1. Ba4CaAl5Sn in P-6m2, neutral Ba vacancy (14-fold site), 33-atom cell: BEEF-vdW density of states within about 0.4 eV of the Fermi level 0.481 states/eV per atom
2. triclinic Mo4SSe5Te2 in P1, neutral V_Se center (site 3 of 5), 24-atom cell, from the pure elements: HSE06 (remark: doubtful: it includes the strain energy of another functional's geometry) defect formation energy 3.33 eV
3. tetragonal HfNbMn2 in P4/mmm, (110) surface, 4.3 Å film: HSE06 net moment 1.07 μB per atom
4. CuPt-ordered In2PAs in R3m, (11-20) surface, 8.5 Å film: r²SCAN surface energy 0.62 J/m²
5. cubic NaIn2GaF6 in Fm-3m, Pb_Ga center, 1 in 4: LDA (remark: doubtful: it includes the strain energy of another functional's geometry) substitution energy 3.03 eV
6. tetragonal SrMnSn in P4/nmm: r2SCAN+rVV10 largest spin moment on one atom 4.343 μB
7. Y2GeCl2 in R-3m: r2SCAN+D3(BJ) energy of formation -1.97 eV per atom
8. trigonal Li2PtBr6 in P-31m, 2D sheet, 1 layer: HSE06+D3 electron affinity 4.76 eV
9. tetragonal Fe7Ir in I4/mmm, neutral V_Fe center (site 3 of 3), 32-atom cell: r²SCAN mean outward shift of the defect site's first shell of neighbours -0.047 Å, largest shift of a host atom 0.140 Å
10. tetragonal Sr2As in I4/mmm, neutral As_i center, 30-atom cell: LDA (remark: doubtful) net spin moment of the cell 0.013 μB, largest spin moment on one atom 0.001 μB
11. NaCd2GaO4 in I-42m, neutral Na vacancy, 40-atom cell, from the pure elements: r2SCAN+D3(BJ) defect formation energy 4.64 eV
12. trigonal Ti2N in P-31m, (11-20) surface, 10.2 Å film: r2SCAN+D3(BJ) density of states within about 0.2 eV of the Fermi level 0.949 states/eV per atom
13. orthorhombic Cs3RbNi2Bi4 in Amm2: PBEsol volume 36.9 Å³ per atom
14. monoclinic KScTi2O6 in C2/c: r²SCAN mean electron mass 1.84 electron masses
15. RhPt in I41/amd, (110) surface, 5.4 Å film: HSE12s (remark: doubtful: it includes the strain energy of another functional's geometry) surface energy 2.45 J/m²
16. hexagonal Sc4GaAlN2 in P-6m2, (11-20) surface, 8.0 Å film: LDA work function 2.85 eV